Computed values

We ran GGA-PBEsol on BaCdMgTe3 in Cmcm (remark: doubtful) and found that its low-frequency dielectric constant is 22.7. When NbPdGe in I4/mmm, #139 is calculated with r2SCAN+rVV10, the volume per atom is 15.9 A^3/atom. When HfAg2 in P4/nmm, #129 is calculated with HISS (remark: doubtful), the DOS within ~0.2 eV of EF is 0.227 states/eV per atom. We ran r²SCAN on Ge2SiN4 in R3m, #160 and found that its volume per atom is 9.3 A^3/atom. When ScPt2Zn in I4/mmm is calculated with PET-MAD-S 1.6 (machine-learned potential), the Hill shear modulus is 60.26 GPa, the VRH-averaged elastic modulus E is 160.7 GPa, the elastic stiffness coefficient c11 is 208.3 GPa, the elastic stiffness coefficient c12 is 134.6 GPa, the elastic stiffness coefficient c13 is 129.8 GPa and the elastic stiffness coefficient c33 is 241.7 GPa. We ran optPBE-vdW on ZrIr2SSe5 in Cm, #8 (at 4.5 GPa) and found that its DOS within ~0.2 eV of EF is 0.486 states/eV per atom. We ran r2SCAN-L on In2Bi3SbTe2 in P1, #1 (remark: doubtful: it includes the strain energy of another functional's geometry) and found that its ΔH_mix relative to InSb2Te (P-1) and InBi2Te (P-1) is -2.661 meV per atom. We ran GGA-PBEsol on Ni2Li in P-3m1, #164 (remark: doubtful) and found that its magnetic moment per atom is 0.25 μB/atom. When Cs2HfCl4Br2 in I4/mmm, #139 is calculated with GGA-PBEsol, the elastic stiffness coefficient c44 is 6.98 GPa, the highest zone-center phonon frequency of the computed cell is 305.2 cm^-1, the νH is 0.267, the speed of sound (longitudinal, polycrystalline) is 2.103 km/s, the transverse acoustic velocity vT in polycrystalline form is 1.187 km/s and the Debye temperature derived from elastic moduli is 123.4 K. We ran TM on zinc-blende BeTe ((111) biaxial strain, ε∥ = +1.5%, ε⊥ = 0) and found that its energy difference ΔE with respect to the unstrained lattice is 4.693 meV per atom and its average in-plane stress (tensile positive) is 2.217 GPa. When MgZr3N in Pmmm, #47 is calculated with LDA, the DOS within ~0.2 eV of EF is 0.596 states/eV per atom. When AcAg2BS4 in I222 is calculated with r²SCAN, the heat of formation is -1.04 eV/atom. When Ti2ZnPb in P4/mmm, #123 is calculated with LDA, the heat of formation is -0.12 eV/atom. We ran GGA-PBEsol on MgSc2Cd in P4/mmm, #123 and found that its electron-phonon resistivity at 300 K is 35.5 micro-ohm cm. We ran r²SCAN on In3GaP2As2 in Amm2, #38 (strained +1.12% in shear between [100] and [010]) and found that its softest optical mode frequency at q = 0 (negative if unstable) is 47.18 cm^-1. We ran LDA on MnRh2Al3 in P4/mmm, #123 (-0.75% (001) biaxial strain) and found that its magnetic moment per atom is 0.24 μB/atom. When Sr3CaBr8 in I4/mmm, #139 (-1.5% uniaxial strain parallel to [001]) is calculated with PET-MAD-S 1.6 (machine-learned potential), the energy difference ΔE with respect to the unstrained lattice is 1.616 meV per atom and the tension-positive uniaxial stress is -1.042 GPa. When HfTi2Te6 in P-31m, #162 (-1% (0001) biaxial strain) is calculated with r2SCAN+rVV10, the volume per atom is 28.1 A^3/atom. We ran MS2 on Ca2SnS3 in Immm, #71 (remark: doubtful: it includes the strain energy of another functional's geometry) and found that its heat of formation is -1.68 eV/atom. When LiMg2AlSe4 in I-4, #82 is calculated with r²SCAN, the calculated density is 3.360 g/cm^3, the mean nearest-neighbor separation is 2.461 Å, the unit-cell edge length a is 5.806 Å, the c is 11.69 Å and the ⟨dNN⟩ (Mg site, 4-fold coordination) is 2.577 Å. When TaPt2Al in P4/mmm is calculated with PET-OMat-S (machine-learned potential) (remark: without LO-TO splitting), the highest phonon wavenumber at q = 0 (without LO–TO splitting) is 298 cm^-1. When K4SeTe in R-3m, #166 is calculated with PET-OMat-S (machine-learned potential), the elastic stiffness coefficient c44 is 7.73 GPa, the νH is 0.282, the speed of sound (longitudinal, polycrystalline) is 3.188 km/s, the transverse acoustic velocity vT in polycrystalline form is 1.755 km/s and the Debye temperature derived from elastic moduli is 166.8 K. When SrTiF6 in R-3m, #166 ((0001) biaxial strain, ε∥ = -2.25%, ε⊥ = 0) is calculated with SOGGA (remark: without LO-TO splitting), the highest phonon wavenumber at q = 0 (without LO–TO splitting) is 641 cm^-1. We ran rVV10 on NiNO2F6 in Cmmm, #65 (at 1.5 GPa) and found that its magnetic moment per atom is 0.10 μB/atom. When K2CdCl2Br2 in I4/mmm, #139 is calculated with r²SCAN, the softest optical mode frequency at q = 0 (negative if unstable) is 38.90 cm^-1, the average high-frequency dielectric constant is 2.817, the static refractive index n(0) averaged over directions is 1.679 and the birefringence n∥ − n⊥ relative to the optic axis is 0.014. When Cs3TeO4F in P-43m, #215 ((111) biaxial strain, ε∥ = +3%, ε⊥ = 0) is calculated with HSE06+BSE, the lowest direct exciton binding energy is 2.766 eV and the energy of the lowest optically active exciton is 3.343 eV. We ran SCAN on MgYSc2O in P4/mmm, #123 and found that its heat of formation is -1.34 eV/atom. We ran GGA-PBEsol on K2CaCd2Te4 in C2/m, #12 and found that its heat of formation is -0.92 eV/atom. We ran r²SCAN on AlB2-type ScZn2 and found that its softest optical mode frequency at q = 0 (negative if unstable) is 119.3 cm^-1. When Na3MnH6 in R-3 (-1.2% biaxial strain in the (11-20) plane) is calculated with HSE06, the c is 12.71 Å, the calculated density is 2.042 g/cm^3, the mean nearest-neighbor separation is 1.835 Å, the d_min(Na–first shell) is 2.167 Å, the first-shell Na bond distance (max.) is 3.111 Å and the strain component in the direction normal to (11-20) is 0.687 %. When LaCu2Ga3 in P6/mmm, #191 (+0.8% (10-10) biaxial strain) is calculated with GGA-PBEsol, the volume per atom is 17.1 A^3/atom. When La7In in Fm-3m, #225 (ε = +4.5% along [110], all other strain components zero) is calculated with r²SCAN, the DOS within ~0.2 eV of EF is 1.425 states/eV per atom, the energy difference ΔE with respect to the unstrained lattice is 10.46 meV per atom and the tension-positive uniaxial stress is 2.061 GPa.